DFT results

monoclinic C16H13N3S2 (P21, no. 4); r2SCAN+rVV10; ⟨q_Bader⟩(C) 0.13 e; ⟨q_Bader⟩(H) 0.09 e; ⟨q_Bader⟩(N) -1.23 e; ⟨q_Bader⟩(S) 0.21 e
hexagonal Mg2NiSn (P63/mmc, no. 194); r2SCAN; single-crystal elastic constant C11 156 GPa; single-crystal elastic constant C12 84.6 GPa; single-crystal elastic constant C13 26.2 GPa; single-crystal elastic constant C33 124 GPa; single-crystal elastic constant C44 42.1 GPa
scheelite-type lanthanum arsenate; r2SCAN; mean atomic volume 13.3 A^3/atom
orthorhombic C4H4Mo2N2O6 (Pbca, no. 61); r2SCAN+rVV10; mean atoms-in-molecules (AIM) basin volume for Mo 9.1 Å³; mean atoms-in-molecules (AIM) basin volume for C 9.4 Å³; mean atoms-in-molecules (AIM) basin volume for O 15.1 Å³; mean atoms-in-molecules (AIM) basin volume for N 13.3 Å³; mean atoms-in-molecules (AIM) basin volume for H 5.9 Å³
triclinic CuFeF5 (P-1, no. 2); r2SCAN+U; mean atoms-in-molecules (AIM) basin volume for Cu 10.8 Å³; mean atoms-in-molecules (AIM) basin volume for Fe 7.1 Å³; mean atoms-in-molecules (AIM) basin volume for F 14.4 Å³
orthorhombic PdPt6Sb2 (Immm, no. 71); r2SCAN; real relative permittivity (n² − k²) at 633 nm -5.2; imaginary part of the relative permittivity at 633 nm 19
tetragonal MnPd5In4 (P4/mmm, no. 123); r2SCAN (remark: metallic, and in good metals electrons carry most of the heat); Pugh ratio (K/G) 3.89; longitudinal sound velocity 4.20 km s⁻¹; shear sound velocity 1.84 km s⁻¹; Debye sound velocity v_D 2.07 km s⁻¹; Debye temperature θ_D 240 K; amorphous limit of the lattice thermal conductivity 0.66 W/m-K
tetragonal DyMgSn (I4/mmm, no. 139); r2SCAN; single-crystal elastic constant C11 115 GPa; single-crystal elastic constant C12 53.3 GPa; single-crystal elastic constant C13 22.4 GPa; single-crystal elastic constant C33 136 GPa; single-crystal elastic constant C44 32.8 GPa; single-crystal elastic constant C66 71.5 GPa
tetragonal Sr2Ca (I4/mmm, no. 139); r2SCAN; mean atomic volume 52.0 A^3/atom
rhombohedral CsSmTe2 (R-3m, no. 166); r2SCAN+rVV10; enthalpy of formation -1.68 eV atom⁻¹
Pb2CdUO8 (Cmmm); r2SCAN; energy spacing of the two uppermost valence bands 0.11 eV
orthorhombic RhCu5Zn6 (Cmmm, no. 65); r2SCAN; Drude plasma energy ħΩ_p 6.24 eV; v_F,rms 7.86 ×10⁵ m/s; product of resistivity and mean free path 10.5 ×10⁻¹⁶ Ω m²; lowest plasma frequency ω_p 5.68 eV; highest plasma frequency ω_p in any direction 6.65 eV; ρ_0λ along the best axis 9.14 ×10⁻¹⁶ Ω m²
orthorhombic HfNbB2 (Amm2, no. 38); r2SCAN; mean interband ε″ (800–2500 nm) 14
cubic discandium carbide (Sc2C) (Fd-3m, no. 227); r2SCAN; Sc 3d PDOS at E_F (states/eV/Sc atom) 0.64; C 2p PDOS at E_F (states/eV/C atom) 0.062
monoclinic TlErP2Se6 (P21, no. 4); r2SCAN+rVV10; electron effective mass m* 1.50 m_e
Sr2Pd4ZnAs3 (P-4m2); r2SCAN; ⟨q_Bader⟩(Sr) 1.42 e; ⟨q_Bader⟩(Pd) -0.47 e; ⟨q_Bader⟩(Zn) 0.32 e; ⟨q_Bader⟩(As) -0.42 e
monoclinic K3NaTc2O8 (C2/m, no. 12); r2SCAN; magnitude of e²qQ/h at the Tc site 41.8 MHz; highest zero-field quadrupole resonance frequency of the Tc nuclei 6.93 MHz
orthorhombic Na2AgSb (Cmcm, no. 63); r2SCAN+rVV10; enthalpy of formation -0.42 eV atom⁻¹
tetragonal Pd2PtSb (P4/mmm, no. 123); r2SCAN; magnitude of e²qQ/h at the Sb site 24.1 MHz; highest zero-field quadrupole resonance frequency of the Sb nuclei 7.24 MHz
tetragonal NbNi9As2 (P4/mmm, no. 123); r2SCAN; enthalpy of formation -0.16 eV atom⁻¹
BaScTe3 (Pnma); r2SCAN+rVV10; mean atomic volume 33.1 A^3/atom
tetragonal silver chromate (Ag2CrO4) (I-42m, no. 121); r2SCAN; energy spacing of the two uppermost valence bands 0.13 eV
monoclinic nickel arsenic sulfide (NiAsS) (P21/c, no. 14); r2SCAN; Ni 3d PDOS at E_F (states/eV/Ni atom) 0.56; As 4s PDOS at E_F (states/eV/As atom) 0.073; As 4p PDOS at E_F (states/eV/As atom) 0.19; S 3p PDOS at E_F (states/eV/S atom) 0.23
monoclinic RbNaTlF3 (P21/m, no. 11); r2SCAN; electron effective mass along [010] 0.23 m_e; electron effective mass m_e* along the a direction 2.3 m_e; electron effective mass perpendicular to the ab plane 42 m_e